Crystal	Space group	Case	Theory	Remark	Result
SrH(OH)	P2$_1$/m	-	an estimate of Ce³⁺'s light (r2SCAN+U ΔSCF and a learned potential's force constants, scaled to measurement)	-	estimated energy of Ce³⁺'s 5d-4f emission 2.28 eV
Ag(AsF$_6$)F (010) surface	Pnma	-	r2SCAN+rVV10	perhaps lowered by a distortion	surface energy 0.2 J/m2
As3Se2	R-3m	-	rev-vdW-DF2	-	volume 22 Å³/atom
nickel cyanamide	R-3m	-	HSE06	-	calculated band gap 3.0 eV
tetragonal ErFe₂Si₂	I4/mmm	neutral missing iron atom (v_Fe)	r²SCAN	4f moments left out	change of the net moment by a vacancy -3.04 μB
CuGa$_2$AsSe$_2$	I-4m2	-	r2SCAN+rVV10	-	formation energy -0.5 eV/atom
Li$_2$Co$_3$NbO$_8$	P6$_3$mc	neutral O vacancy defect	r2SCAN+rVV10	-	change of the net moment by a vacancy 0.00 μB
AgCo$_2$Te$_4$	Fd-3m	-	r²SCAN	-	net magnetic moment 0.0 μB/atom